Pd3Pt2NiGe3 in Pm, Ir substituting for Pt (4-fold site), 1 in 8 by optB88-vdW (remark: doubtful: it includes the strain energy of another functional's geometry) => ΔE_sub 0.59 eV
tetragonal ordered Ga0.25Al0.75Sb in #121, Te_Sb defect, 1 in every 20 substituted by DFT-r2SCAN (remark: doubtful) => ΔE_sub 0.45 eV
Hf3Rh2In3 in P31m, Ga substituting for In, 1 in 18 by r2SCAN+SOC (remark: doubtful: it includes the strain energy of another functional's geometry) => ΔE_sub -0.11 eV
orthorhombic SrScPO in #26, S_O defect, 1 in every 8 substituted by optB88-vdW (remark: doubtful: it includes the strain energy of another functional's geometry) => ΔE_sub 3.07 eV
Ni8In2Bi in P4/mmm, Au substituting for Ni (site 2 of 3), 1 in 32 by DFT-r2SCAN => ΔE_sub 0.09 eV
tetragonal Sc2Pt8As in #123, P_As defect, 1 in every 4 substituted by SevenNet-l3i5 (machine-learned potential) => ΔE_sub -0.74 eV
tetragonal Sr3Al2O6 (tristrontium aluminate) in #139, S_O defect (next to 2 Al), 1 in every 24 substituted by DFT-PBEsol => ΔE_sub 4.58 eV
hexagonal BaAu2Sn in #194, In_Sn defect, 1 in every 8 substituted by DFT-r2SCAN => ΔE_sub -0.09 eV